Computed values

Within GGA-PBE, CdHgBeTe3 (cadmium mercury beryllium telluride) (space group #156) (+1.5% uniaxial deformation along [1-100]) is found to have a lattice constant a of 4.497 Å, a lattice constant c of 11.00 Å, a density of 6.139 g/cm³, a mean distance to the nearest neighbour of 2.656 Å, a shortest distance from Te to its first shell of neighbours of 2.423 Å and a longest distance from Te to its first shell of neighbours of 2.839 Å.
Within GGA-PBEsol, ordered SrZr0.5Ti0.5O3 (space group #87) is found to have a lattice constant a of 5.605 Å, a lattice constant c of 8.071 Å, a density of 5.374 g/cm³ and a mean distance to the nearest neighbour of 2.094 Å.
Ge2Ni11Te4 (space group #99) (under 2 GPa pressure) was studied in rVV10, where its lattice constant a equals 3.731 Å, its lattice constant c equals 19.00 Å, its density equals 8.172 g/cm³, its mean distance to the nearest neighbour equals 2.522 Å, its shortest distance from Ni to its first shell of neighbours equals 2.509 Å and its longest distance from Ni to its first shell of neighbours equals 2.688 Å.
CHfNW (space group #156) (+0.5% uniaxial deformation along [0001]) was studied in GGA-PBEsol, where its lattice constant a equals 2.969 Å, its lattice constant c equals 5.799 Å, its density equals 14.56 g/cm³, its mean distance to the nearest neighbour equals 2.206 Å, its shortest distance from W to its first shell of neighbours equals 2.160 Å and its longest distance from W to its first shell of neighbours equals 2.187 Å.
Within GGA-PBE, the Zr-Mo-Ru-Au compound ZrMoRuAu (space group #216) (under 2 GPa pressure) is found to have a lattice constant a of 6.503 Å, a density of 11.72 g/cm³, a mean distance to the nearest neighbour of 2.816 Å and a mean distance from the Zr site to its 8 nearest neighbours of 2.816 Å.
Experiment gives Ti2Ga (P63/mmc) a = 4.514 Å (B8_2 (Ni2In type)). the Ti-Ga compound Ti2Ga (space group #194) was studied in GGA-PBE, where its lattice constant a equals 4.528 Å, its lattice constant c equals 5.467 Å, its density equals 5.661 g/cm³ and its mean distance to the nearest neighbour equals 2.654 Å.
In3GaSe3S (space group P3m1) (-2% biaxial strain in the (0001) plane) was studied in PBE+D3(BJ), where its lattice constant a equals 3.842 Å, its lattice constant c equals 16.61 Å, its density equals 5.343 g/cm³, its mean distance to the nearest neighbour equals 2.565 Å, its shortest distance from S to its first shell of neighbours equals 2.524 Å and its longest distance from S to its first shell of neighbours equals 2.524 Å.
EuPdPtAs2 (europium palladium platinum arsenide) (space group #129) ((001) biaxial strain, ε = +1.5%) was studied in GGA-PBE, where its lattice constant a equals 4.555 Å, its lattice constant c equals 9.710 Å, its density equals 9.946 g/cm³, its mean distance to the nearest neighbour equals 2.676 Å, its shortest distance from Pd to its first shell of neighbours equals 2.467 Å and its longest distance from Pd to its first shell of neighbours equals 2.558 Å.
In the lab, unstrained Ta2O5 (phase not stated) shows a density of 7.8 g/cm³. Ta2O5 (tantalum(V) oxide) (space group #59) (+1.5% uniaxial deformation along [010]) was studied in GGA-PBE, where its lattice constant a equals 3.843 Å, its lattice constant b equals 13.32 Å, its density equals 7.368 g/cm³ and its longest distance from Ta to its first shell of neighbours equals 2.259 Å.
In the lab, Fe (bc cubic, Im-3m) shows a density of 7.86 g/cm³ (293 K). In the lab, Fe (α, bcc, Im-3m) shows a = 2.86 Å (293 K). Within DFT-LDA, Fe (space group Im-3m) (spins ferromagnetic) is found to have a lattice constant a of 2.750 Å, a density of 8.915 g/cm³ and a mean distance to the nearest neighbour of 2.382 Å.
ordered Cd0.5Mg0.5S0.5Se0.5 (space group #156) ((0001) biaxial strain, ε = -0.75%) was studied in GGA-PBE, where its lattice constant a equals 4.195 Å, its lattice constant c equals 6.877 Å, its density equals 3.925 g/cm³, its mean distance to the nearest neighbour equals 2.518 Å, its shortest distance from Mg to its first shell of neighbours equals 2.462 Å and its longest distance from Mg to its first shell of neighbours equals 2.574 Å.
Within GGA-PBEsol, GeNi3PtSi3 (space group #6) (under 2 GPa pressure) is found to have a lattice constant a of 5.249 Å, a lattice constant b of 3.424 Å, a lattice constant c of 5.704 Å, a density of 8.554 g/cm³, a mean distance to the nearest neighbour of 2.311 Å and a shortest distance from Ni to its first shell of neighbours of 2.286 Å.